First-principles data

When orthorhombic Nb2TiHfGe8 (No. 21) is calculated with PET-OMat-S (machine-learned potential), the volume is 16.8 Å³/atom.
When a (100) slab of tetragonal TlNiFeS2 (No. 119) (3.7 Å film) is calculated with DFT-PBEsol (remark: not the ground state), the work function is 4.66 eV.
When a (010) slab of monoclinic HZO (No. 7) (15.2 Å film) is calculated with DFT-PBEsol, the electron affinity is 3.53 eV.
We ran DFT-PBE on Nb2O5 (Pmmn) and found that its calculated smallest direct gap is 2.942 eV. In the lab, Nb2O5 (orthorhombic, Pbam) shows a band gap of 3.5 eV.
We ran DFT-r2SCAN on trigonal AlGa5As5Sb (No. 156) and found that its shear modulus (Hill average) is 43.52 GPa, its Young's modulus (Hill average) is 107.7 GPa, its elastic constant C11 is 132.3 GPa, its elastic constant C12 is 42.87 GPa and its elastic constant C13 is 27.30 GPa.
We ran DFT-r2SCAN on a neutral N vacancy (V_N) (site 3 of 3) in orthorhombic InSc3N4 (No. 47) (32-atom cell, from the pure elements) and found that its defect formation energy is 2.97 eV.
When a (001) slab of orthorhombic dicobalt phosphide (No. 62) (6.5 Å film) is calculated with DFT-PBE, the density of states within about 0.2 eV of the Fermi level is 1.364 states/eV per atom.
When a substitutional In impurity at the Zn site (In_Zn) in orthorhombic Al4ZnPd (No. 23) (under -1.2% of biaxial strain in the (100) plane, 1 in 4) is calculated with DFT-PBE, the lattice constant a is 4.961 Å, the lattice constant b is 6.162 Å, the lattice constant c is 6.401 Å, the mean distance from the doped site to its 10 nearest neighbours is 2.750 Å and the change in volume per atom is 1.640 %.